Simulation summary

## α-aluminum oxide (space group R-3c), Hf_Al defect, neutral charge state with 1 unpaired electron
hybrid DFT (HSE06) results
remark: the force constants are rough
stretching force constant between Hf and O (the nearest O): 12.2 eV/Å²
stretching force constant between Hf and O (the 2nd nearest O): 11.1 eV/Å²
stretching force constant between Hf and O (the 3rd nearest O): 10.2 eV/Å²
stretching force constant between Hf and O (the 4th to 5th nearest O): 7.9 eV/Å²
stretching force constant between Hf and O (the 6th nearest O): 7.7 eV/Å²